DFT results

- two-layer PtSe2 with antiparallel alignment and atomic planes ordered AbC AcB from bottom to top, stacking order: bottom → top, anions: uppercase: LDA (remark: not checked against measurements) vacuum-aligned VBM (upper-side vacuum) -5.098 eV, vacuum-aligned CBM (top-side vacuum reference) -4.706 eV
- a free-standing (100) film of 6 cation layers cut from polar orthorhombic (Pca21) HfO2, polar axis c, with 2 × (O replaced by 2 F) on each face per 25 Å² cell: r2SCAN+rVV10 (remark: not checked against measurements) average bond length of surface F bonded to 1 cation 1.90 Å, mean QTAIM charge of surface fluorine bonded to 1 cation -0.66 e, average surface M–F_2c bond length 2.09 Å, mean Bader charge of 2-coordinate fluorine at the surface -0.73 e, average surface M–O_3c bond length 2.11 Å, mean Bader charge of 3-coordinate oxygen at the surface -1.32 e
- diamond cubic Si (Fd-3m), Ga on Si's site next to interstitial C, charge -1, Cs symmetry, local vibrational mode: the 2nd highest of 3: RPBE at r2SCAN's lattice vibrational wavenumber in the harmonic approximation using a cell with 64 sites and a single k point 745 cm⁻¹
- Lu-doped monoclinic ZrO2 (P21/c) with Lu on 6.25% of cation sites and charge-compensating vacancies on 1.56% of O sites, epitaxial constraint: polar phase (001), biaxial strain +2%, orientation of lowest energy for this phase, 1 SQS, Zr30Lu2O63: r2SCAN+rVV10 mass density 5.993 g/cm3, effective frequency of the polar phonons 347 cm⁻¹
- amorphous In-Ga-Zn oxide (In:Ga:Zn = 1:1:2), In atom (bonded to 6 O; 3.39 Å from the defect) at interstitial H (charge -1; as H on metal; nearest metals Ga at 1.7 Å, In at 1.9 Å, Zn at 2.7 Å, In at 3.1 Å and Zn at 3.2 Å): r2SCAN (remark: such values missed their lab check, which had only other elements; a learned potential made the glass; usually not the lowest form at this charge; the sign means little, as η is near 1) ¹¹⁵In quadrupolar coupling constant C_Q -253 MHz, electric-field-gradient (EFG) asymmetry η 0.98
- amorphous ternary oxide containing indium and zinc in a mole ratio of 1 to 2, O atom (bonded to 3 Zn; 2.81 Å from the defect) at an O vacancy holding two H (charge 0; as two H on metals; the missing O was bonded to 4 In; nearest metals In at 2.3 Å, In at 2.6 Å, In at 2.6 Å, In at 2.8 Å and Zn at 3.0 Å): HSE06 on r2SCAN geometries (remark: such values missed their lab check; a learned potential made the glass) C_Q(¹⁷O) 3.72 MHz
- elementary step SiO* → O* + Si* on C54-TiSi2(111) with Si termination: optB88-vdW//rev-vdW-DF2 (remark: the same calculation in rev-vdW-DF2 missed its lab check) activation energy from the adsorbed reactant 0.38 eV, TS energy vs. gas-phase reactant -1.84 eV
- wz-GaN with a cation-site Lu concentration of 33.3%, (0001) film, ε_xx = ε_yy = -2%, single SQS cell (Ga32Lu16N48): LDA (remark: not checked against measurements) piezoelectrically stiffened longitudinal sound velocity along the c axis 5.89 km s⁻¹
- a 5-layer stack of MoS2 in AbA BaB AcA BaB AbA stacking, sites lettered from the bottom, anions in capitals: r2SCAN+rVV10 (remark: not checked against measurements) CB edge position (0.53 of the way from the zone centre to K) vs. top vacuum level -4.387 eV, fraction of the CBM probability density in layer 1 from the bottom 12 %, fraction of the CBM probability density in layer 2 from the bottom 27 %, fraction of the CBM probability density in layer 3 from the bottom 22 %, fraction of the CBM probability density in layer 4 from the bottom 27 %, fraction of the CBM probability density in layer 5 from the bottom 12 %
- the reaction CH2* → CH* + H* on Al/Co-terminated CoAl(110): optB88-vdW//rev-vdW-DF2 (remark: the same calculation in rev-vdW-DF2 missed its lab check) activation energy from the adsorbed reactant 0.06 eV
- cubic rhodium metal (Fm-3m, #225), under (111)[-1-12] shear, all other stress components relaxed: PBEsol (remark: the same calculation in r2SCAN missed its lab check) ideal shear strength (first maximum of the true stress) 22.3 GPa
- the aqueous reaction H2O + SiF(OH)(OSiH3)2 → HF + Si(OH)2(OSiH3)2, undissociated molecules at 1 mol/L in pure water, no explicit solvent: DLPNO-CCSD(T)/CBS//B3LYP-D4 plus ωB97M-V/SMD solvation (remark: checked against only a few measurements; the continuum hydrates HF too weakly) Δ_rG(25 °C) 32.2 kJ/mol
- wurtzite aluminum nitride (P6_3mc, #186), V_N-S_N associate, charge 0, atom: S with 4 Al at 2.21 to 2.31 Å, part of the defect: r2SCAN S Bader charge q (ground state) -1.70 e
- Si-substituted ZrO2 with the tetragonal P42/nmc structure and an Si cation fraction of 6.25%, epitaxial constraint: polar phase (001), biaxial strain -2%, orientation of lowest energy for this phase, 1 SQS, Zr30Si2O64: r2SCAN+rVV10 mass density 6.031 g/cm3, effective frequency of the polar phonons 256 cm⁻¹
- the product complex of the gas-phase protolysis CoCp2 + HI → CoCpI + CpH, doublet: ωB97X-D3(BJ) interatomic distance R(Co-C) for the bond cleaved during the reaction 2.12 Å, Co-C MBO (bond broken on reaction) 1.05, interatomic distance R(H-I) for the bond cleaved during the reaction 5.21 Å, H-I MBO (bond broken on reaction) 0.00, separation of the cobalt and iodine atoms between which the reaction forms a bond 2.50 Å, Mayer bond order (MBO) of the Co–I bond created during the reaction 0.96
- bare CoSi2(111), ending in a Si-Co-Si trilayer, Cl atom (in ClHSi; bonded to Si) of reacted SiH2Cl2 (split into ClH2Si (on Co and Si) and Cl (on Co and Si)), coverage 0.91 per nm²: r2SCAN+rVV10 (remark: other products may be lower) chlorine–silicon bond length 2.06 Å, height above the topmost non-hydrogen atom of the adsorbate-free surface 3.1 Å